crystal; space group; system; theory; remark; result; lab value
Au₄GaGe₃La₂; C222; Sn substituting for Ge (4-fold site), 1 in 9; optB88-vdW; doubtful: it includes the strain energy of another functional's geometry; substitution energy 0.03 eV; -
PbO₂ (lead dioxide); Pnma; -; DFT (PBEsol); -; heat of formation -0.84 eV/atom; PbO2 (plattnerite, P42/mnm): formation enthalpy -277.4 kJ/mol (298.15 K)
Rh₈VW₃; C2/m; -; r2SCAN meta-GGA; -; computed electronic band gap 0.00 eV; -
Pd₃Pt₅; P4/mmm; -; optB88-vdW; -; density of states within about 0.2 eV of the Fermi energy 1.879 states/eV per atom; -
WRh3; Pmmn; -; r2SCAN meta-GGA; -; heat of formation -0.27 eV/atom; -
AuLaO₃; P2₁/m; (100) surface, 3.8 Å film; r2SCAN meta-GGA; -; surface formation energy 0.62 J/m2; -
Cd₃Cl₂O₂; P2₁/c; (010) surface, 10.1 Å film; r2SCAN meta-GGA; -; surface formation energy 0.64 J/m2; -
As₂SeSiY₄; I-4m2; (100) surface, 5.7 Å film; r2SCAN meta-GGA; -; density of states within about 0.2 eV of the Fermi energy 0.070 states/eV per atom; -